Computed values

[PBEsol] ordered Sn0.2Si0.3Ge0.5 [#5], -1% uniaxial deformation along [100]: longest center-to-vertex distance in the Sn coordination polyhedron = 2.634 Å, mean ε_trans = 0.250 %
[PBE] eta-AuSn4 [#68], biaxially strained by -1.2% in the (100) plane: longest center-to-vertex distance in the Sn coordination polyhedron = 3.083 Å, out-of-plane strain ε_⊥ for the (100) orientation = 1.312 %
[PBE] Cu3Sn [#59], 3 GPa: longest center-to-vertex distance in the Sn coordination polyhedron = 2.779 Å, dilatation ΔV/V = -2.594 %
[PBEsol] ordered Sn0.5Si0.5O2 [#5], +1% uniaxial deformation along [001]: longest center-to-vertex distance in the Sn coordination polyhedron = 1.945 Å, mean ε_trans = -0.155 %
[rev-vdW-DF2] MgO4SnZn2 [#8], +3% uniaxial deformation along [001]: longest center-to-vertex distance in the Sn coordination polyhedron = 2.343 Å, mean ε_trans = -0.834 %
[PBEsol] Hf4SnZn [#12], biaxially strained by -3% in the (001) plane: longest center-to-vertex distance in the Sn coordination polyhedron = 3.537 Å, out-of-plane strain ε_⊥ for the (001) orientation = 3.882 %
[rev-vdW-DF2] ordered Sn0.5Ge0.5Se0.5Te0.5 [#31], biaxially strained by +1.5% in the (010) plane: longest center-to-vertex distance in the Sn coordination polyhedron = 2.859 Å, out-of-plane strain ε_⊥ for the (010) orientation = -0.679 %
[PBE] Cu3Ni3Sn2 [#25], 4 GPa: longest center-to-vertex distance in the Sn coordination polyhedron = 2.727 Å, dilatation ΔV/V = -2.696 %